First-principles data

According to SCAN, I substituting for S in La3Se2S (space group P-3m1) (1 in 4) (remark: doubtful: it includes the strain energy of another functional's geometry) has a substitution energy of 2.7 eV.

At the DFT-HSE06 level, the (100) surface of CoCuAl (space group P21/m) (3.8 Å slab) shows a magnetic moment of 0.6 μB per atom.